First-principles data

MgTi2W (space group P4/mmm) was studied in r2SCAN meta-GGA, where its intraband plasma frequency equals 3.46 eV, its root-mean-square Fermi velocity equals 3.12 ×10⁵ m/s, its ρλ equals 13.6 ×10⁻¹⁶ Ω m², its minimum plasma energy ħω_p equals 2.81 eV, its plasma frequency along the direction where it is highest equals 3.74 eV and its product of resistivity and electron mean free path along the most favourable axis equals 11.7 ×10⁻¹⁶ Ω m².
Within r2SCAN meta-GGA, Y<sub>3</sub>RuZn<sub>2</sub> (space group Cmmm) is found to have an intraband plasma frequency of 3.47 eV, a root-mean-square Fermi velocity of 4.02 ×10⁵ m/s, a ρλ of 17.3 ×10⁻¹⁶ Ω m², a minimum plasma energy ħω_p of 3.21 eV, a plasma frequency along the direction where it is highest of 3.64 eV and a product of resistivity and electron mean free path along the most favourable axis of 16.0 ×10⁻¹⁶ Ω m².
Within r2SCAN meta-GGA, Y<sub>4</sub>PS<sub>3</sub> (space group Pm-3m) is found to have an intraband plasma frequency of 5.77 eV, a root-mean-square Fermi velocity of 8.63 ×10⁵ m/s and a ρλ of 13.0 ×10⁻¹⁶ Ω m².
Within r2SCAN meta-GGA, Ni<sub>3</sub>GeAs (space group Pmmn) is found to have an intraband plasma frequency of 4.44 eV, a root-mean-square Fermi velocity of 4.36 ×10⁵ m/s, a ρλ of 11.9 ×10⁻¹⁶ Ω m², a minimum plasma energy ħω_p of 3.62 eV, a plasma frequency along the direction where it is highest of 5.52 eV and a product of resistivity and electron mean free path along the most favourable axis of 8.30 ×10⁻¹⁶ Ω m².
La<sub>12</sub>AgIn<sub>3</sub> (space group P4/mmm) was studied in r2SCAN meta-GGA, where its intraband plasma frequency equals 2.73 eV, its root-mean-square Fermi velocity equals 2.84 ×10⁵ m/s, its ρλ equals 21.1 ×10⁻¹⁶ Ω m², its minimum plasma energy ħω_p equals 2.33 eV, its plasma frequency along the direction where it is highest equals 2.91 eV and its product of resistivity and electron mean free path along the most favourable axis equals 18.7 ×10⁻¹⁶ Ω m².
Within r2SCAN meta-GGA, Ca<sub>3</sub>Ag<sub>4</sub>Zn<sub>2</sub> (space group C2/m) is found to have an intraband plasma frequency of 4.74 eV, a root-mean-square Fermi velocity of 6.33 ×10⁵ m/s, a ρλ of 15.1 ×10⁻¹⁶ Ω m², a minimum plasma energy ħω_p of 3.77 eV, a plasma frequency along the direction where it is highest of 5.55 eV and a product of resistivity and electron mean free path along the most favourable axis of 11.3 ×10⁻¹⁶ Ω m².
Within r2SCAN meta-GGA, Mg<sub>2</sub>CuAuBi<sub>2</sub> (space group Pm) is found to have an intraband plasma frequency of 2.70 eV, a root-mean-square Fermi velocity of 6.35 ×10⁵ m/s, a ρλ of 45.0 ×10⁻¹⁶ Ω m², a minimum plasma energy ħω_p of 2.55 eV, a plasma frequency along the direction where it is highest of 2.89 eV and a product of resistivity and electron mean free path along the most favourable axis of 39.3 ×10⁻¹⁶ Ω m².
Ca<sub>3</sub>Cu<sub>2</sub>Au<sub>4</sub> (space group C2/m) was studied in r2SCAN meta-GGA, where its intraband plasma frequency equals 4.76 eV, its root-mean-square Fermi velocity equals 7.43 ×10⁵ m/s, its ρλ equals 16.8 ×10⁻¹⁶ Ω m², its minimum plasma energy ħω_p equals 3.71 eV, its plasma frequency along the direction where it is highest equals 5.49 eV and its product of resistivity and electron mean free path along the most favourable axis equals 13.0 ×10⁻¹⁶ Ω m².
Rh<sub>3</sub>Al<sub>4</sub> (space group R-3m) was studied in r2SCAN meta-GGA, where its intraband plasma frequency equals 5.40 eV, its root-mean-square Fermi velocity equals 5.82 ×10⁵ m/s, its ρλ equals 10.9 ×10⁻¹⁶ Ω m², its minimum plasma energy ħω_p equals 4.40 eV, its plasma frequency along the direction where it is highest equals 5.84 eV and its product of resistivity and electron mean free path along the most favourable axis equals 9.09 ×10⁻¹⁶ Ω m².
Sr<sub>2</sub>Ag<sub>2</sub>Al<sub>3</sub> (space group C2/m) was studied in r2SCAN meta-GGA, where its intraband plasma frequency equals 4.23 eV, its root-mean-square Fermi velocity equals 6.28 ×10⁵ m/s, its ρλ equals 19.5 ×10⁻¹⁶ Ω m², its minimum plasma energy ħω_p equals 3.50 eV, its plasma frequency along the direction where it is highest equals 4.60 eV and its product of resistivity and electron mean free path along the most favourable axis equals 16.7 ×10⁻¹⁶ Ω m².
V<sub>2</sub>AuSn (space group I4/mmm) was studied in r2SCAN meta-GGA, where its intraband plasma frequency equals 3.60 eV, its root-mean-square Fermi velocity equals 4.37 ×10⁵ m/s, its ρλ equals 18.3 ×10⁻¹⁶ Ω m², its minimum plasma energy ħω_p equals 3.57 eV, its plasma frequency along the direction where it is highest equals 3.62 eV and its product of resistivity and electron mean free path along the most favourable axis equals 14.6 ×10⁻¹⁶ Ω m².
Within r2SCAN meta-GGA, ZnGa4Al4 (space group I4/mmm) is found to have an intraband plasma frequency of 10.58 eV, a root-mean-square Fermi velocity of 14.0 ×10⁵ m/s, a ρλ of 6.47 ×10⁻¹⁶ Ω m², a minimum plasma energy ħω_p of 10.37 eV, a plasma frequency along the direction where it is highest of 10.99 eV and a product of resistivity and electron mean free path along the most favourable axis of 6.00 ×10⁻¹⁶ Ω m².
Ba<sub>2</sub>PbOsO<sub>6</sub> (space group P-1) was studied in r2SCAN meta-GGA, where its intraband plasma frequency equals 1.07 eV, its root-mean-square Fermi velocity equals 1.41 ×10⁵ m/s, its ρλ equals 68.9 ×10⁻¹⁶ Ω m², its minimum plasma energy ħω_p equals 0.87 eV, its plasma frequency along the direction where it is highest equals 1.31 eV and its product of resistivity and electron mean free path along the most favourable axis equals 48.2 ×10⁻¹⁶ Ω m².
CoRh<sub>2</sub>Se<sub>2</sub> (space group Ibam) was studied in r2SCAN meta-GGA, where its intraband plasma frequency equals 2.36 eV, its root-mean-square Fermi velocity equals 2.76 ×10⁵ m/s, its ρλ equals 26.7 ×10⁻¹⁶ Ω m², its minimum plasma energy ħω_p equals 1.66 eV, its plasma frequency along the direction where it is highest equals 2.70 eV and its product of resistivity and electron mean free path along the most favourable axis equals 21.0 ×10⁻¹⁶ Ω m².
Within r2SCAN meta-GGA, TaZnAl (space group Amm2) is found to have an intraband plasma frequency of 2.82 eV, a root-mean-square Fermi velocity of 5.03 ×10⁵ m/s, a ρλ of 32.2 ×10⁻¹⁶ Ω m², a minimum plasma energy ħω_p of 2.55 eV, a plasma frequency along the direction where it is highest of 3.23 eV and a product of resistivity and electron mean free path along the most favourable axis of 26.5 ×10⁻¹⁶ Ω m².
Y2RuPt (space group P4/mmm) was studied in r2SCAN meta-GGA, where its intraband plasma frequency equals 4.12 eV, its root-mean-square Fermi velocity equals 7.32 ×10⁵ m/s, its ρλ equals 22.3 ×10⁻¹⁶ Ω m², its minimum plasma energy ħω_p equals 3.47 eV, its plasma frequency along the direction where it is highest equals 5.20 eV and its product of resistivity and electron mean free path along the most favourable axis equals 14.8 ×10⁻¹⁶ Ω m².